DFT results

formula	case	functional	remark	energy of the transition state relative to the gas-phase reactant [eV]
HCOOH* dissociation into COOH* + H* on the Rh(111) surface at an acac coverage of 1.9 nm⁻²	1.57 nm² cell, acac: acetylacetonate	rev-vdW-DF2	this method missed its lab check on clean surfaces' barriers; any barrier to entering the layer is left out	-0.41
Mo(CO)6* → Mo(CO)5* + CO* on Mo(321) precovered with 10.8 O atoms/nm²	supercell area of 1.67 nm²	r2SCAN+rVV10//rev-vdW-DF2	the same calculation in rev-vdW-DF2 missed its lab check on clean surfaces' barriers; the layer rearranges into a higher form than its reference, and a lower one may exist; any barrier to entering the layer is left out	-0.63
the reaction Ru(Me-amd)2(CO)2* → Ru(Me-amd)(CO)2* + Me-amd* on Ru(0001) precovered with 5.0 O per nm²	1.59 nm² cell, Me-amd: N,N'-dimethylacetamidinate	RPBE//rev-vdW-DF2	-	0.76
reaction SiH3Cl* → SiH3* + Cl* on Ru/Si-terminated CsCl-type RuSi(110) precovered with 12.3 F per nm²	supercell area of 0.97 nm²	rev-vdW-DF2	this method missed its lab check on clean surfaces' barriers; the layer has a lower arrangement that the search missed; the barrier may be far too high, as the path may not begin at the reactant's lowest pose; the surface itself rearranges; counts from the reactant's rearranged layer; the top may be too high, as its layer is in a higher form than the reactant's; may include a further rebuilding of the surface; only an estimate, as no saddle converged	0.87
CH3CH2I(ads) → C2H5(ads) + I(ads) on Ir(111) at a F precoverage of 11.6 nm⁻²	supercell area of 1.03 nm²	optB88-vdW//rev-vdW-DF2	the same calculation in rev-vdW-DF2 missed its lab check on clean surfaces' barriers; any barrier to entering the layer is left out	-2.03